crystal  space group  case  functional  remark  result
polar orthorhombic (Pca21) Hf0.5Zr0.5O2 with Ti on 6.25% of the cation sites  -  (111) film at +2% biaxial strain, one quasi-random Hf15Zr15Ti2O64 cell, uniform polarization reversal through the tetragonal structure  LDA  not checked against measurements  polarization switching barrier 43.3 meV per formula unit; energy difference between the reversed and initial states at fixed dopant positions 3.8 meV per formula unit; P_s = ΔP/2 along the c axis 50.8 μC/cm2
XeF₂ at the mono-H-terminated Si(110) surface, one H per topmost Si  -  coverage 0.80 per nm², reacted: split into Xe (unbound) and 2 × F (on Si), 2 Xe-F bonds opened  r2SCAN+rVV10  not checked against measurements; other products may be lower  ΔE_ads, reactive, from the gas phase (exothermic < 0) -6.35 eV
Gd/Ta co-substituted HfO₂ (monoclinic, P21/c) with cation fractions of 12.5% and 12.5%, respectively  -  stress-free, one quasi-random Hf24Gd4Ta4O64 cell  r2SCAN+rVV10  -  mean Born charge of gadolinium 3.97 e; mean Born charge of hafnium 5.18 e; mean Born charge of tantalum 6.21 e; mean Born charge of oxygen -2.58 e
orthorhombic HfO₂ (hafnium dioxide)  Pca2₁  substitutional gadolinium impurity at the hafnium site, with the pure elements as reservoirs  HSE06  a hybrid suits this metal reservoir poorly; the guest's 4f shell is frozen; not checked against measurements  midgap formation energy 1.03 eV; energetically most favorable charge state, Fermi level halfway between VBM and CBM -1 e; formation energy at the VBM for charge state +1 2.70 eV; formation energy at the VBM for charge state -1 4.07 eV
amorphous Al₂O₃ surface with OH at an areal density of 7.2 nm⁻²  -  C atom (bonded to 2 O and C) of intact adsorbed tBuCOOH, coverage 0.90 per nm²  HSE06 ΔSCF on r2SCAN+rVV10 geometries  not checked against measurements; one small patch, and a learned potential made the glass; the surface is metastable, as it has a lower form; less sure, as electrons probably drifted into a level that the hole pulls down  core-level C 1s binding-energy shift (relative to C bonded to 2 O and C in gaseous tBuCOOH) 0.23 eV
reaction of the OH⁻ anion with SiF₃–OSi(OSiH₃)₃ (model compound for SiO₂) that cleaves the Si–O linkage in water  -  3 further explicit waters, etchant at 1 mol/L, associative path  LC-ωPBE-D3(BJ)/SMD//B3LYP-D4  this method missed its lab check  free energy of the pre-reaction complex with respect to the isolated reactants at 25 °C 34.4 kJ mol⁻¹; Gibbs free energy of the first intermediate (adduct) relative to the separated reactants at 25 °C -85.6 kJ mol⁻¹; ΔG_TS2 relative to the free reactants (Si-O bond forming, T = 25 °C) -52.5 kJ mol⁻¹; ΔG of the second intermediate vs. separated reactants (adduct, 25 °C) -62.3 kJ mol⁻¹; ΔG‡(TS3) relative to separated reactants (Si–O scission + 3 H transfers, 25 °C) -19.0 kJ mol⁻¹; ΔG_PC relative to isolated reactants (T = 25 °C) -69.4 kJ mol⁻¹
Mo(110) (clean surface)  -  C atom (in CH3; bonded to 3 H, and to 3 Mo of the surface) of reacted AlMe2(OiPr) (split into C4H10AlO (on Mo) and CH3 (on Mo)), coverage 0.89 per nm²  RPBE ΔSCF on r2SCAN+rVV10 geometries  its lab check passed, but had no case like this; other products may be lower  C 1s binding energy (referenced to the Fermi level, calibrated to one measured line) 284.32 eV
gas-phase electron-impact dissociative ionization e + ZnFI → ZnF⁺ + I + 2e  -  -  PBE0-D3(BJ)//ωB97X-D3(BJ)  not checked against measurements  0 K thermochemical threshold energy 12.73 eV
(101̄0) slab in vacuum with 6 cation layers cleaved from bulk wurtzite AlN (space group P6_3mc)  -  2×1 cell, with 2 HF taken up on each face per 31 Å² cell  r2SCAN+rVV10  not checked against measurements  d_1,2 (cation layers numbered from the surface, mean of both surfaces) 2.692 Å; d_2,3 (cation layers numbered from the surface, mean of both surfaces) 2.687 Å; d_3,4 (cation layers numbered from the surface, mean of both surfaces) 2.686 Å
ferroelectric LN  -  substitutional tungsten impurity at the niobium site, in the growth that favours it most, with chemical potentials relative to the elements of 0 eV for W and -2.36 eV for Nb  r2SCAN with HSE06 band edges  the defect may not keep this charge in a larger cell; not checked against measurements  formation energy at the VBM for charge state -2 10.09 eV
wz-Al₀.₇₅Sc₀.₂₅N:Zn,Zr with 4.17% Zn and 4.17% Zr as percentages of all cation sites  -  stress-free, one quasi-random Al32Sc12Zr2Zn2N48 cell, single domain  r2SCAN+rVV10  not checked against measurements  stiffness tensor element c11 314 GPa; stiffness tensor element c12 148 GPa; stiffness tensor element c13 132 GPa; stiffness tensor element c33 230 GPa; stiffness tensor element c44 98 GPa
amorphous In-Ga-Zn oxide (In:Ga:Zn = 1:3:6)  -  Ga atom (bonded to 5 O; to 4 O without the defect; 3.20 Å from the defect) at an O vacancy (charge 0; the missing O was bonded to 1 Ga and 3 Zn; nearest metals Zn at 1.5 Å, Zn at 1.6 Å, Zn at 1.9 Å, Ga at 2.6 Å and Zn at 3.1 Å)  HSE06 on r2SCAN geometries  such values missed their lab check; a learned potential made the glass; includes a lasting rearrangement of the glass  ⁷¹Ga quadrupole coupling constant (C_Q) -12.4 MHz